DFT results

Task: estimate the r2SCAN meta-GGA result for a Zn atom (bonded to 3 O and 1 H; to 5 O without the defect; 1.80 Å from the defect) at two interstitial H from a split H2 (charge 0; as one H on metal and a hydroxyl; the metals nearest to either H are Zn at 1.7 Å, Zn at 1.8 Å, Ga at 2.3 Å, Zn at 2.5 Å and In at 2.7 Å) in amorphous In-Ga-Zn-O (In:Ga:Zn = 1:3:6) (remark: not checked against measurements; a learned potential made the glass; with the core hole its sign may differ).
Answer: initial-state Zn 1s core-level binding energy shift relative to the Zn average in the defect-free film 0.59 eV and Zn 1s binding energy shift in the initial-state approximation, relative to the same atom without the defect 0.48 eV

Task: estimate the r2SCAN meta-GGA result for a Zn atom (bonded to 4 O; 3.28 Å from the defect) at interstitial H (charge -1; as H on metal; nearest metals Zn at 1.7 Å, Zn at 1.8 Å, Zn at 2.7 Å, Zn at 3.0 Å and Zn at 3.3 Å) in amorphous gallium zinc oxide with an atomic Ga:Zn ratio of 1:2 (remark: not checked against measurements; a learned potential made the glass; usually not the lowest form at this charge; includes a lasting rearrangement of the glass; without the cell's charged background, about 0.2 eV higher per unit of positive charge; with the core hole its sign may differ).
Answer: initial-state Zn 1s core-level binding energy shift relative to the Zn average in the defect-free film -0.32 eV and Zn 1s binding energy shift in the initial-state approximation, relative to the same atom without the defect 0.11 eV

Task: estimate the r2SCAN meta-GGA result for a Zn atom (bonded to 5 O; 3.49 Å from the defect) at interstitial H (charge -1; as H on metal; nearest metals Zn at 1.9 Å, In at 1.9 Å, Zn at 1.9 Å, Zn at 3.2 Å and Zn at 3.2 Å) in amorphous indium zinc oxide with an atomic In:Zn ratio of 1:2 (remark: not checked against measurements; a learned potential made the glass; usually not the lowest form at this charge; includes a lasting rearrangement of the glass; without the cell's charged background, about 0.2 eV higher per unit of positive charge; with the core hole its sign may differ).
Answer: initial-state Zn 1s core-level binding energy shift relative to the Zn average in the defect-free film 0.38 eV and Zn 1s binding energy shift in the initial-state approximation, relative to the same atom without the defect 0.07 eV

Task: estimate the r2SCAN meta-GGA result for a Zn atom (bonded to 4 O; 3.86 Å from the defect) at an O vacancy with one H 4.2 Å away (charge -1; as H on metal; the missing O was bonded to 1 In and 3 Zn; the metals nearest to the vacant site are Ga at 1.5 Å, In at 1.8 Å, Zn at 2.5 Å, Zn at 2.6 Å and Zn at 3.3 Å) in amorphous In-Ga-Zn-O (In:Ga:Zn = 1:1:4) (remark: not checked against measurements; a learned potential made the glass; metals trap two of the electrons, and in HSE06 such forms are almost never as stable as charge +1; without the cell's charged background, about 0.2 eV higher per unit of positive charge; with the core hole its sign may differ).
Answer: initial-state Zn 1s core-level binding energy shift relative to the Zn average in the defect-free film 0.46 eV and Zn 1s binding energy shift in the initial-state approximation, relative to the same atom without the defect 0.02 eV

Task: estimate the r2SCAN meta-GGA result for a Zn atom (neighbours O at 1.93, 1.96, 2.02 and 2.09 Å; nearest metal Zn at 2.74 Å) in amorphous indium zinc oxide with an atomic In:Zn ratio of 1:5 (defect-free quenched configuration #4) (remark: not checked against measurements; a learned potential made the glass).
Answer: initial-state Zn 1s core-level binding energy shift relative to the Zn average in the defect-free film -0.12 eV

Task: estimate the r2SCAN meta-GGA result for a Zn atom (bonded to 4 O; 3.87 Å from the defect) at interstitial H (charge -1; as a hydroxyl; nearest metals Ga at 2.4 Å, Zn at 2.4 Å, In at 2.5 Å, In at 2.8 Å and Ga at 3.3 Å) in a-InGaZnO4 obtained at a quenching rate of 3 K ps⁻¹ (remark: not checked against measurements; a learned potential made the glass; it may ionize in a larger cell; metals trap two of the electrons, and in HSE06 such forms are almost never as stable as charge +1; includes a lasting rearrangement of the glass; without the cell's charged background, about 0.2 eV higher per unit of positive charge; with the core hole its sign may differ).
Answer: initial-state Zn 1s core-level binding energy shift relative to the Zn average in the defect-free film 0.22 eV and Zn 1s binding energy shift in the initial-state approximation, relative to the same atom without the defect 0.14 eV

Q: What does r2SCAN meta-GGA give for a Zn atom (bonded to 4 O; 2.86 Å from the defect) at an O vacancy holding two H (charge 0; as two H on metals; the missing O was bonded to 1 Ga and 3 Zn; nearest metals Ga at 1.6 Å, Zn at 2.1 Å, Zn at 2.2 Å, Zn at 3.0 Å and Zn at 3.5 Å) in amorphous gallium zinc oxide with an atomic Ga:Zn ratio of 1:5 (remark: not checked against measurements; a learned potential made the glass; includes a lasting rearrangement of the glass; with the core hole its sign may differ)?
A: The initial-state Zn 1s core-level binding energy shift relative to the Zn average in the defect-free film is -0.31 eV and the Zn 1s binding energy shift in the initial-state approximation, relative to the same atom without the defect is -0.16 eV.

Task: estimate the r2SCAN meta-GGA result for a Zn atom (bonded to 4 O; 2.29 Å from the defect) at interstitial H (charge -1; as a hydroxyl; nearest metals Zn at 2.3 Å, Zn at 2.5 Å, Zn at 2.7 Å, In at 2.7 Å and In at 2.7 Å) in amorphous In-Zn oxide (In:Zn = 1:3) (remark: not checked against measurements; a learned potential made the glass; it may ionize in a larger cell; metals trap two of the electrons, and in HSE06 such forms are almost never as stable as charge +1; without the cell's charged background, about 0.2 eV higher per unit of positive charge; with the core hole its sign may differ).
Answer: initial-state Zn 1s core-level binding energy shift relative to the Zn average in the defect-free film -0.13 eV and Zn 1s binding energy shift in the initial-state approximation, relative to the same atom without the defect -0.02 eV

Task: estimate the r2SCAN meta-GGA result for a Zn atom (bonded to 4 O; 3.52 Å from the defect) at an O vacancy holding one H (charge +1; as H on metal; the missing O was bonded to 2 Ga and 1 Zn; nearest metals Ga at 1.8 Å, Ga at 1.9 Å, Zn at 2.6 Å, Zn at 2.9 Å and Ga at 3.3 Å) in amorphous Ga-Zn oxide (Ga:Zn = 1:1) (remark: not checked against measurements; a learned potential made the glass; without the cell's charged background, about 0.2 eV higher per unit of positive charge; with the core hole its sign may differ).
Answer: initial-state Zn 1s core-level binding energy shift relative to the Zn average in the defect-free film -0.33 eV and Zn 1s binding energy shift in the initial-state approximation, relative to the same atom without the defect -0.30 eV